compound & space group & case & functional & remark & result \\
\hline
Sc2SnO4 & #62 & - & an independent-particle absorption spectrum (r2SCAN, shifted to HSE06's gap) & - & refractive index n at 589 nm (below the direct band gap) 2.47; calculated energy of the absorption threshold above the fundamental gap 0.11 eV; birefringence at a wavelength of 589 nm 0.218; n(589 nm) 2.47 \\
Mg13ZnSe14 & #156 & gap: G0W0, wavelength: 589, thickness: 500 & r2SCAN with independent particles and G0W0's gap, at 589 nm & - & refractive index n at 589 nm (below the direct band gap) 2.44; refractive-index anisotropy Δn at 589 nm (when below the direct energy gap) 0.054 \\
IrTa3O9 & #182 & gap: HSE06, wavelength: 589, thickness: 500 & r2SCAN with independent particles and HSE06's gap, at 589 nm & - & refractive index n at 589 nm (below the direct band gap) 2.49; refractive-index anisotropy Δn at 589 nm (when below the direct energy gap) 0.124 \\
RbErMgBr6 & #149 & gap: HSE06, wavelength: 589, thickness: 500 & r2SCAN+rVV10 with independent particles and HSE06's gap, at 589 nm & 4f levels left out & refractive index n at 589 nm (below the direct band gap) 1.74; refractive-index anisotropy Δn at 589 nm (when below the direct energy gap) 0.011 \\
MgGa(CN2)2(OH) & P1 & gap: HSE06, wavelength: 589, thickness: 500 & r2SCAN with independent particles and HSE06's gap, at 589 nm & - & refractive index n at 589 nm (below the direct band gap) 1.93; refractive-index anisotropy Δn at 589 nm (when below the direct energy gap) 0.648 \\
hexagonal InGaO3 & P63/mmc & gap: HSE06, wavelength: 589, thickness: 500 & r2SCAN with independent particles and HSE06's gap, at 589 nm & - & refractive index n at 589 nm (below the direct band gap) 1.98; refractive-index anisotropy Δn at 589 nm (when below the direct energy gap) 0.013 \\
Cu2NiTiO4 & P2/m & gap: HSE06, wavelength: 589, thickness: 500 & r2SCAN+U with independent particles and HSE06's gap, at 589 nm & - & refractive index n at 589 nm (below the direct band gap) 2.83; refractive-index anisotropy Δn at 589 nm (when below the direct energy gap) 0.196 \\
calcium metaniobate (CaNb2O6) & #147 & gap: HSE06, wavelength: 589, thickness: 500 & r2SCAN with independent particles and HSE06's gap, at 589 nm & - & refractive index n at 589 nm (below the direct band gap) 2.10; refractive-index anisotropy Δn at 589 nm (when below the direct energy gap) 0.246 \\
Cd2HfO4 & Pnma & - & an independent-particle absorption spectrum (r2SCAN, shifted to HSE06's gap) & - & refractive index n at 589 nm (below the direct band gap) 2.15; calculated energy of the absorption threshold above the fundamental gap 0.83 eV; birefringence at a wavelength of 589 nm 0.076; n(589 nm) 2.15 \\
TeSeO4 & Cc & gap: HSE06, wavelength: 589, thickness: 500 & r2SCAN+rVV10 with independent particles and HSE06's gap, at 589 nm & - & refractive index n at 589 nm (below the direct band gap) 2.17; refractive-index anisotropy Δn at 589 nm (when below the direct energy gap) 0.294 \\
CsB3Se5 & #14 & gap: HSE06, wavelength: 589, thickness: 500 & r2SCAN with independent particles and HSE06's gap, at 589 nm & - & refractive index n at 589 nm (below the direct band gap) 2.40; refractive-index anisotropy Δn at 589 nm (when below the direct energy gap) 0.067 \\
Ti6Sn7O26 & C2/c & gap: HSE06, wavelength: 589, thickness: 500 & r2SCAN with independent particles and HSE06's gap, at 589 nm & - & refractive index n at 589 nm (below the direct band gap) 2.20; refractive-index anisotropy Δn at 589 nm (when below the direct energy gap) 0.047 \\
cubic Sc2O3 & Ia-3 & gap: HSE06, wavelength: 589, thickness: 500 & r2SCAN with independent particles and HSE06's gap, at 589 nm & - & refractive index n at 589 nm (below the direct band gap) 2.01; refractive-index anisotropy Δn at 589 nm (when below the direct energy gap) 0.000 \\
Ba3Ta2O5N2 & #36 & gap: own, wavelength: 589, thickness: 500 & r2SCAN with independent particles and r2SCANh's gap, at 589 nm & - & refractive index n at 589 nm (below the direct band gap) 2.44; refractive-index anisotropy Δn at 589 nm (when below the direct energy gap) 0.360 \\
TlInGaI3 & P21/m & gap: HSE06, wavelength: 589, thickness: 500 & r2SCAN with independent particles and HSE06's gap, at 589 nm & - & refractive index n at 589 nm (below the direct band gap) 3.22; refractive-index anisotropy Δn at 589 nm (when below the direct energy gap) 0.258 \\
hafnium oxide (HfO2) & #62 & gap: HSE06, wavelength: 589, thickness: 500 & r2SCAN with independent particles and HSE06's gap, at 589 nm & - & refractive index n at 589 nm (below the direct band gap) 1.95; refractive-index anisotropy Δn at 589 nm (when below the direct energy gap) 0.171 \\
NaAsP2O7 & P1 & gap: HSE06, wavelength: 589, thickness: 500 & r2SCAN with independent particles and HSE06's gap, at 589 nm & - & refractive index n at 589 nm (below the direct band gap) 1.74; refractive-index anisotropy Δn at 589 nm (when below the direct energy gap) 0.043 \\
CuBe4N3 & #166 & gap: HSE06, wavelength: 589, thickness: 500 & r2SCAN+rVV10 with independent particles and HSE06's gap, at 589 nm & - & refractive index n at 589 nm (below the direct band gap) 2.91; refractive-index anisotropy Δn at 589 nm (when below the direct energy gap) 0.468 \\
In3O3F2 & #12 & gap: G0W0, wavelength: 589, thickness: 500 & r2SCAN with independent particles and G0W0's gap, at 589 nm & - & refractive index n at 589 nm (below the direct band gap) 1.78; refractive-index anisotropy Δn at 589 nm (when below the direct energy gap) 0.035 \\